We ran r2SCAN on FeZrP (P6̄2m) and found that its density is 6.80 g/cm³, its energy above competing phases is 22 meV/atom, its cohesive energy is 5.60 eV/atom and its states at Fermi level is 0.33 per eV per atom.
When Mn₂Si₃O₂₅P₆ (R3̄) is calculated with r2SCAN+U, the density is 2.87 g/cm³ and the energy above competing phases is -3 meV/atom.